First-principles data

chemisorbed O on 1 ML Ru/Re(0001) after dosing 1000 L of O$_{2}$ at 350 K was studied in kinetic Monte Carlo on PET-MAD (a learned potential), where its O$_{ads}$ coverage equals 0.91 ML.